NaLaSe2 (space group No. 166); r²SCAN+rVV10; formation energy per atom -2.01 eV per atom
BaCuAg (space group P-6m2); r²SCAN; mean atomic volume 27.3 Å^3/atom
ScPtCd (space group Cmcm); GGA-PBEsol; formation energy per atom -0.82 eV per atom
TlScTe2 (space group R-3m); r²SCAN+rVV10; mean atomic volume 31.1 Å^3/atom
ThTe (space group P-6m2); r²SCAN+rVV10; width of the transparency window above the lowest plasmon 0.00 eV; hyperbolic bandwidth 0.00 eV; C* 32; CIE L* 65; a* (+ red, − green) 24; b* color value (+ yellow, − blue) 22
K2TaO2(PO4) (space group No. 62); r²SCAN+rVV10; formation energy per atom -2.72 eV per atom
triclinic BiTaO4; r²SCAN; shear modulus of elasticity 59 GPa; modulus of elasticity 148 GPa
HgZnTe2 (space group No. 122); r²SCAN+rVV10; density 6.94 g/cm³; ΔE vs. competing phases 3 meV/atom; cohesive energy 2.20 eV per atom